First-principles data

Within GW (G0W0 from PBE), In4P3As (Cm) is found to have a calculated direct band gap of 0.884 eV.

SiSe2 (Ibam) (+1.5% biaxial strain in the (100) plane) was studied in PBE+D3(BJ), where its calculated direct band gap equals 1.843 eV.

Within HSE06@PBE, HfGeO4 (P-4m2) is found to have a calculated direct band gap of 2.371 eV.

Within optB88-vdW, alpha-Al2O3 (-1.2% biaxial strain in the (0001) plane) is found to have a calculated direct band gap of 6.139 eV. In the lab, unstrained Al2O3 (α, R-3c) shows a band gap of 8.8 eV (300 K).